| Formula | Symmetry | System | Theory | Remark | Result |
|---|---|---|---|---|---|
| beta-Si3N4 | P63/m | Al on Si's site next to C on Si's site, net spin 1 μB at charge 0 and 0 μB at charge -1, in a metastable form at charge -1 | HSE06 | - | transition level above valence band (0/-1) 1.68 eV; transition level below conduction band (0/-1) 4.09 eV |
| hafnium carbide (HfC) | #225 | Ni diffusion by exchange with a vacancy, substituting for C, as a complex with a vacant C site | r2SCAN | - | magnetic moment of Ni (in the lowest state) 0 μB; relaxation volume (in the lowest state) 9.1 Å³; shortest Ni-Hf distance (in the lowest state) 2.42 Å |
| rhombohedral bismuth selenide | #166 | Pd_Bi | DD-RSH-CAM | a charge may not be stable; this method missed its lab check on levels | zero phonon line (electron capture at charge 0) 0.48 eV; relaxation energy (electron capture at charge 0) 0.46 eV; mean phonon energy (electron capture at charge 0) 12 meV; lower bound on the Huang Rhys factor (electron capture at charge 0) 38.3; classical barrier to nonradiative capture (electron capture at charge 0) 0.00 eV |
| water attack on cluster-modeled SiO2 (Si(OH)F2-OSiH3) with Si-O bond rupture in aqueous solution | - | microsolvated by 4 additional waters, in pure water, associative channel | LC-ωPBE-D3(BJ)/SMD//B3LYP-D4 | this method missed its lab check | Gibbs energy barrier at 25 °C (largest rise from the reactants or any minimum reached first) 43.6 kJ/mol; log10 of the Eyring rate per bond in s⁻¹ (25 °C, in pure water) 5.2 |